First-principles data

| Compound | Space group | Case | Method | Remark | Result |
|---|---|---|---|---|---|
| Ag$_{4}$Hf$_{4}$Sc$_{3}$Y | Cm, monoclinic | - | HSEsol | - | volume 21.0 Å3/atom |
| ZnGa2SeSTe2 | P1 | -3% biaxial strain in the (100) plane, other dimensions held | DFT (r2SCAN) | - | ε$_{s}$ 10.7 |
| Ca2MgAu | Cmmm | - | MS0 | - | volume 27.4 Å3/atom |
| SrCa3S4 | P4/mmm | - | DFT (r2SCAN) | - | calculated minimum vertical band gap 2.828 eV |
| CuYSe$_{2}$ | Pnma, orthorhombic | - | r2SCAN+D3(BJ)-ATM | doubtful: it includes the strain energy of another functional's geometry | E$_{f}$ -1.43 eV atom⁻¹ |
| Zn$_{2}$Ni$_{2}$NbTi | P-3m1, trigonal | pressure: 10 GPa | DFT (r2SCAN) | without LO-TO splitting | maximum zone-center phonon frequency (no LO-TO splitting) 344 cm⁻¹ |
| HfBa$_{6}$O$_{8}$ | Fm-3m, cubic | pressure: 1 GPa | AK13 | - | mean high-frequency relative permittivity 3.450; direction-averaged n(0) 1.857; double refraction (n$_{e}$ − n$_{o}$) 0.000 |
| SmRh3C | Pm-3m | - | hybrid DFT (HSE06) | - | calculated electronic band gap 0.00 eV |